Computed values

non-crystalline Ga-Zn oxide of metal composition Ga:Zn = 5:1, O atom (bonded to 2 Ga and 1 Zn; 2.36 Å from the defect) at an O vacancy (charge +2; the missing O was bonded to 3 Ga and 1 Zn; nearest metals Ga at 1.9 Å, Zn at 2.4 Å, Ga at 2.4 Å, Ga at 2.5 Å and Ga at 3.2 Å)
functional: LAK on r2SCAN geometries
remark: such values missed their lab check; a learned potential made the glass
¹⁷O quadrupolar coupling constant C_Q: 4.74 MHz

the gas-phase dissociative electron attachment e⁻ + Ni(OH)(acac) → Ni(acac)⁻ + OH, acac: acetylacetonato
functional: ωB97M-V//ωB97X-D3(BJ)
remark: not checked against measurements
thermochemical threshold Eth(0 K): 3.31 eV